Computed values

PBEsol predicts that Li3NbO4 (Pmn21) has a heat of formation of -2.49 eV per atom.